Simulation summary

Formula	Symmetry	Method	Reflectivity at 450 nm [%]	Reflectivity at 550 nm [%]	Reflectivity at 633 nm [%]	Reflectivity at 650 nm [%]
tetragonal Sr5Rh2Ag	I4/mcm	r2SCAN meta-GGA	49	52	52	52
BaAuGe	P-6m2	r2SCAN meta-GGA	42	59	54	55
rhombohedral Sn3Bi2Sb6	R-3m	r2SCAN+rVV10	84	84	82	82
hexagonal V4AuC2S	P-6m2	r2SCAN meta-GGA	54	57	59	58
orthorhombic HfZr6Nb	Amm2	r2SCAN meta-GGA	55	59	62	63
orthorhombic Mg2Cu4Al3	Cmce	r2SCAN meta-GGA	66	54	69	71
CsCl-type HoRh	-	r2SCAN meta-GGA	33	44	58	60
BiScSe	P4/nmm	r2SCAN+rVV10	35	44	50	53
orthorhombic ErPdP	Pnma	r2SCAN meta-GGA	45	46	45	45
trigonal SrCaPd2Ga2	P-3m1	r2SCAN meta-GGA	62	65	65	67
orthorhombic TiRh6Al5	Cmmm	r2SCAN meta-GGA	47	42	42	42
tetragonal Mg4HfPt15	P4/mmm	r2SCAN meta-GGA	63	66	56	56
orthorhombic Y3Ni4	Immm	r2SCAN meta-GGA	57	59	61	61
fcc Fe	-	r2SCAN meta-GGA	49	57	60	60
orthorhombic SrY3S4	Cmmm	r2SCAN meta-GGA	7	60	79	81
orthorhombic Sc8Ru2Ga	Imm2	r2SCAN meta-GGA	51	52	52	52
La2YIr4Ge3	P-4m2	r2SCAN meta-GGA	45	47	42	42
tetragonal La2Rh4Ga3Al	P-4m2	r2SCAN meta-GGA	55	56	51	51
rhombohedral InZrTe2	R3m	r2SCAN+rVV10	36	33	38	40
KReCl6	F-43m	r2SCAN+rVV10	24	15	13	13
monoclinic LaRuSi2	P2_1/m	r2SCAN meta-GGA	44	44	45	45
tetragonal Sc2ZrAl	I4/mmm	r2SCAN meta-GGA	49	61	54	55
rhombohedral La3Rh7Ge2	R-3m	r2SCAN meta-GGA	54	58	63	64
orthorhombic LaPtZn	Pnma	r2SCAN meta-GGA	41	50	52	53